Calculated properties

[r²SCAN+rVV10//rev-vdW-DF2] solid Os(tfac)2(CO)2, molecular crystal (hypothetical), prototype: Ru analogue, space group: P-1, f.u. per primitive cell: 2, disorder: approximated by an ordered model (remark: the same calculation in rev-vdW-DF2 missed its lab check on differences between like compounds): enthalpy of sublimation at 298 K = 117.2 kJ/mol
[r²SCAN+rVV10//rev-vdW-DF2] H2O on MeCp-covered Ir(111) (MeCp coverage 1.9 nm⁻²), 1.61 nm² of surface per periodic cell (remark: the same calculation in rev-vdW-DF2 missed its lab check on clean surfaces; the clean surface's cell may differ in width; it binds differently on the clean surface): adsorption energy difference from the bare surface (positive if weaker) = 0.19 eV
[HSE] Sb on Se's site in free-standing monolayer 1T-ZrSe2 (remark: such values missed their lab check): (2+/1+) charge transition level above the VBM = 0.31 eV, (2+/1+) charge transition level below the CBM = 0.90 eV, (+2/+1) charge transition level relative to the vacuum level = -5.87 eV, (1+/0) charge transition level above the VBM = 0.61 eV, (1+/0) charge transition level below the CBM = 0.60 eV, (+1/0) charge transition level relative to the vacuum level = -5.57 eV
[BEEF-vdW on rescaled rev-vdW-DF2 geometries] one B atom filling a single Ti vacancy 0.4 Å beneath the Si/Ti-terminated (210) facet of TiSi, b < c < a setting, B moves off the lattice site on relaxation (remark: the same calculation in rev-vdW-DF2 missed its lab check on pure metals): substitutional impurity formation energy (μ_B set by gaseous BH3 minus 3/2 H2, μ_Ti by bulk solid Ti) = 1.50 eV, segregation energy ΔE_seg referenced to a like site 5.1 Å beneath the surface (negative values favour this site) = -1.44 eV
[r²SCAN on HSE06 geometries] hexagonal La2O3 [P-3m1], Bi on La's site, charge +1, spin 1/2, about C3v symmetry, nucleus: La with 7 O at 2.35 to 2.74 Å, 3.58 Å from the atom with the most spin, mean of 3 alike (remark: this charge is never the stable one; the isotropic part lacks core polarization): ¹³⁹La isotropic hyperfine coupling constant = -5.21 MHz, b(¹³⁹La) (A∥ = a_iso + 2b) = 0.20 MHz
[HSE06 on r²SCAN geometries] amorphous In-Ga oxide (In:Ga = 1:5), O atom (bonded to 3 Ga; 2.56 Å from the defect) at interstitial H (charge -1; as H on metal; nearest metals Ga at 1.5 Å, Ga at 3.0 Å, Ga at 3.0 Å, Ga at 3.2 Å and Ga at 3.3 Å) (remark: such values missed their lab check; a learned potential made the glass; usually not the lowest form at this charge): ¹⁷O quadrupolar coupling constant C_Q = 5.64 MHz
[PBEsol + Landauer transport] zinc at the Σ7 (111) twist grain boundary in fcc Cu, sitting substitutionally on Cu positions, solute excess counted as 0.86 solute atoms per nm² (remark: the same calculation in r2SCAN missed its lab check on pure metals' clean boundaries; the solute changed the boundary's structure; may not be converged): ΔRA relative to the clean boundary = -0.008 fΩ m², specific resistance = 0.0982 fΩ m², mean reflection coefficient for electrons = 9.87 %, area-normalized Landauer conductance = 1.005 ×10¹⁵ S/m²
[HSE] MgO, N incorporated on the O sublattice adjacent to an interstitial H atom, charge +1, spin 1/2, about Cs symmetry, nucleus: Mg with 1 H at 1.94 Å, 5 O at 1.96 to 2.14 Å and 1 N at 2.29 Å, 2.29 Å from the atom with the most spin, mean of 2 alike (remark: the isotropic part lacks core polarization): ²⁵Mg isotropic hyperfine coupling constant = 2.65 MHz, anisotropic ²⁵Mg hyperfine coupling constant b (A∥ = a + 2b) = -0.63 MHz
[r²SCAN] diamond-cubic Ge [Fd-3m], Ga on Ge's site next to a vacancy of Ge, at the measured lattice, charge -1 (remark: the ground state's spin is unsure): QTAIM charge of a single Ge atom 4.9 Å away from the defect centre = 0.00 e, average Bader charge of 5 Ge atoms 5.0 Å from the defect center = -0.01 e
[r²SCAN+rVV10] ZrSiO4 with an amorphous structure, reaction Si-O + H2 → Si-H + H-O of one molecule with one Si-O bond, local environment of one typical 1.65 Å bond: 4 O around the attacked Si, 1 Si and 2 Zr around the leaving O, whose remaining bonds make 98° and 139° with that bond (remark: this method missed its lab check on reaction energies; a learned potential made the glass; the search is unsure in glasses with a metal; the attacked bond doesn't fully break): reaction Gibbs energy at 25 °C and 1 bar partial pressure of each gas = 2.36 eV, reaction Gibbs energy at 400 °C and 1 bar partial pressure of each gas = 2.85 eV, reaction Gibbs energy at 900 °C and 1 bar partial pressure of each gas = 3.50 eV
[rev-vdW-DF2//r²SCAN+rVV10] bulk solid phase of LiF [Fm-3m], etch reaction LiF(s) + 2 N2H4(g) → LiF(N2H4)2(g) (remark: only r2SCAN+rVV10 has a lab check's verdict): net reaction energy per atom removed = 0.88 eV
[HISS] a Ge vacancy near the interface of pseudomorphic Si on Si0.75Ge0.25(001), 7.5 Å into the Si0.75Ge0.25 from interface 1, at a site bonded to 2 Ge + 2 Si (remark: one site in one model; includes a wider rearrangement of the stack; the same calculation in HSE06 missed its lab check): defect transition level (+2/+1) above E_V of Si0.75Ge0.25 = 0.02 eV, defect transition level (+1/0) above E_V of Si0.75Ge0.25 = 0.35 eV, defect transition level (0/-1) above E_V of Si0.75Ge0.25 = 0.65 eV